Computed values

We ran HLE16 on W$_2$Se$_3$Te in P3m1 (+3% biaxial (0001) strain at constant perpendicular cell length) and found that its theoretical band gap E$_g$ is 0.45 eV.
When Sr$_2$CaAl in P4/mmm is calculated with HISS+SOC, the theoretical band gap E$_g$ is 0.00 eV.
We ran LDA on CuAgB$_2$S$_2$Se$_2$ in C2 and found that its theoretical band gap E$_g$ is 1.54 eV.
When Y3SbAsSe in C2 is calculated with r²SCAN, the theoretical band gap E$_g$ is 0.00 eV.